According to rev-vdW-DF2, Ir_Ti defect at a depth of 0.6 Å in Si/Ti-terminated C54-TiSi$_2$(131) (axis convention a < b < c) has a perpendicular height of iridium measured from the outermost atoms of the clean surface of -0.84 angstrom, a distance of Ir from the ideal lattice position of 0.23 angstrom, a minimum Ir–Si interatomic distance of 2.47 angstrom, a net Bader charge of Ir of -1.36 e and a maximal displacement magnitude among host atoms of 0.13 angstrom.
At the ωB97M-V/C-PCM//B3LYP-D4 level, the aqueous cleavage of the Ge-Ge bond of Ge(GeH3)(OH)2-GeH3 (a cluster model of germanium) by F⁻ (4 further explicit waters, etchant at 1 mol/L, associative path) (remark: this method missed its lab check; ωB97M-V's barriers for Ge and SiGe are far above those from measured etch rates) shows a Gibbs free energy barrier at 25 °C (largest rise from the reactants or any preceding minimum) of 95.1 kJ/mol and a lg(k/s⁻¹) per bond from Eyring theory at 25 °C and c(etchant) = 1 mol/L of -3.9.
At the RPBE//rev-vdW-DF2 level, W(110) with adsorbed SiH$_2$(CH$_3$)$_2$ (remark: the same calculation in rev-vdW-DF2 missed its lab check on binding energies) shows a harmonic Gibbs free energy of adsorption at 10 Pa and 200 °C of -0.16 eV, a harmonic Gibbs free energy of adsorption at 10 Pa and 300 °C of 0.10 eV and a harmonic Gibbs free energy of adsorption at 10 Pa and 400 °C of 0.36 eV.
According to r²SCAN, an O atom (bonded to 1 In and 2 Ga; 3.56 Å from the defect) at interstitial H (charge -1; as a hydroxyl; nearest metals Ga at 2.3 Å, Ga at 2.4 Å, In at 2.5 Å, Ga at 2.6 Å and In at 2.9 Å) in amorphous In-Ga-Zn oxide (In:Ga:Zn = 1:2:1) (remark: not checked against measurements; a learned potential made the glass; metals trap two of the electrons, and in HSE06 such forms are almost never as stable as charge +1; includes a lasting rearrangement of the glass; without the cell's charged background, about 0.2 eV higher per unit of positive charge; with the core hole its sign may differ) has an O 1s XPS binding energy shift (initial-state approximation) referenced to the mean of all O sites in the defect-free film of 0.30 eV and a ΔE$_B$(O 1s, initial state) with respect to the same site in the defect-free cell of -0.01 eV.